compound	symmetry	functional	result
ordered AlSe₀.₅S₀.₅	P6̄m2, No. 187	DFT-LDA	hole effective mass m_h* harmonically averaged over directions 0.468 m0; Voigt–Reuss–Hill shear modulus 19.89 GPa; polycrystalline Young's modulus (Hill) 49.90 GPa; C11 108.5 GPa; C12 28.82 GPa
GaB₄N₅	R3m, No. 160	PET-MAD-S 1.6 (machine-learned potential)	C44 196.1 GPa; Poisson's ratio (Hill) 0.188; Vickers hardness (empirical model) 36.40 GPa; aggregate compressional wave velocity V_P 11.94 km s⁻¹; transverse acoustic velocity v_T in polycrystalline form 7.397 km s⁻¹; Debye temperature Θ_D from the average sound velocity 1276 K